Computed values

RPBE//rev-vdW-DF2 run on elementary step cyclo[CCHCH₂CHCCHCH₂CH]* + O* -> cyclo[CCCH₂CHCCHCH₂CH]* + OH* on the Pt(111) surface (remark: not checked against measurements) finished: reaction energy (each species adsorbed separately) = 0.22 eV
HSE06-D3(BJ)//r²SCAN+rVV10 run on amorphous Si₃N₄ surface terminated with 4.3 NH₂ and 4.3 NH per nm², etch step (*N)2(*NH)SiF + HF(g) → (*N)(*NH)SiF2 + *NH (HF breaking the Si-N back bond (to *N)), Si center, neighbors before reaction F (1.61 Å), N (1.70 Å), N (1.78 Å) and N (1.82 Å), scission of the 1.78 Å bond, 1.16 nm² cell (remark: not checked against measurements; one patch of a glass that a learned potential made; one site of one small amorphous model; the surface is metastable, as it has a lower form) finished: reaction energy (from the separated reactants to the product, at the best site found) = -2.11 eV
PBE0-D3(BJ) on r²SCAN+rVV10 geometries run on amorphous Al3O3N, reaction Al-N + HCl → Al-Cl + H-N of one molecule with one Al-N bond, lowest found in a search over such bonds (remark: the same calculation in r2SCAN+rVV10 missed its lab check on reaction energies; a learned potential made the glass; the search is unsure in glasses with a metal; includes a lasting rearrangement of the glass) finished: reaction energy (from the free gas and the empty glass, negative if favourable) = -0.38 eV
RPBE//rev-vdW-DF2 run on dissociation of adsorbed CH₃CH₂I into adsorbed CH₂CH₂I and H on CH₂CHCH₂-precovered Rh(111) (3.0 CH₂CHCH₂ per nm²), slab cell with a surface area of 1.01 nm² (remark: not checked against measurements; the layer rearranges into a higher form than its reference, and a lower one may exist; an adsorbed state may be short-lived) finished: reaction energy (each species adsorbed separately) = 1.08 eV
r²SCAN+rVV10//rev-vdW-DF2 run on reaction SiHCl₃* → SiHCl₂* + Cl* on Si-terminated PtSi(011) (axes b < a < c) precovered with 15.8 Si per nm², slab cell with a surface area of 1.58 nm² (remark: not checked against measurements; the surface itself rearranges; the layer rearranges into a lower form than its reference; the layer rearranges into a higher form than its reference, and a lower one may exist; the search may have missed a lower arrangement of the layer) finished: reaction energy (each species adsorbed separately) = -0.94 eV
HSE06-D3(BJ)//r²SCAN+rVV10 with a ωB97M-V cluster correction run on otherwise H-covered Si(001)-2×1, reaction F* + H* → HF(g) (recombinative desorption) at facing atoms of two dimer rows (Ge-F and Ge-H), 2.36 nm² cell (remark: not checked against measurements; a state with two lone dangling bonds may have a lower, spin-polarized form) finished: reaction energy (to the adsorbed products, before desorption) = 2.02 eV
rev-vdW-DF2//r²SCAN+rVV10 run on bare wurtzite ZnO(10-10), reaction H2 → H* + H* (dissociative adsorption), A_cell = 1.34 nm² (remark: not checked against measurements; a product with both H on O may be much lower) finished: reaction energy (from the separated reactants to the product) = -0.35 eV
optB88-vdW//rev-vdW-DF2 run on reaction Ru(chd)(CO)3* → Ru(chd)(CO)2* + CO* on Al/Ru-terminated RuAl(110), chd: 1,3-cyclohexadiene (remark: this method puts whole depositions too far uphill) finished: reaction energy (each species adsorbed separately) = -0.83 eV
optB88-vdW//rev-vdW-DF2 run on cyclo[C(CH(CH₂)(CH₃))CHCHC(CH₃)CHCH]_ad + O_ad → cyclo[C(C(CH₂)(CH₃))CHCHC(CH₃)CHCH]_ad + OH_ad on the (101̄5) surface of Ru (remark: not checked against measurements) finished: reaction energy (each species adsorbed separately) = -0.24 eV
r²SCAN+rVV10 run on Zn₂SiO₄ (amorphous), reaction Si-O + HCl → Si-Cl + H-O of one molecule with one Si-O bond, for one 1.65 Å Si–O bond chosen for a low-energy transition state, attacked Si bonded to 4 O, leaving O bonded to 1 Si and 3 Zn at 89°, 121° and 123° to that bond (remark: this method missed its lab check on reaction energies; a learned potential made the glass; other bonds change too; the search is unsure in glasses with a metal; the molecule splits at another bond first; the attacked bond doesn't fully break) finished: reaction energy (from the free gas and the empty glass, negative if favourable) = 0.67 eV
RPBE//rev-vdW-DF2 run on surface reaction Al(C₂H₅)₂* + NiCl₂* ⟶ Al(C₂H₅)₂Cl* + NiCl* on the Al-terminated Ni₂Al₃(101̄1) slab (remark: this method puts whole depositions too far uphill) finished: reaction energy (each species adsorbed separately) = -0.13 eV
RPBE//rev-vdW-DF2 run on reaction cyclo[CCHCHCHCHCHCHCH]* → CHCHCHCHCHCCHCH* on Al/Cu-terminated η2-CuAl(001) (axes b < c < a) (remark: not checked against measurements) finished: reaction energy (each species adsorbed separately) = 0.28 eV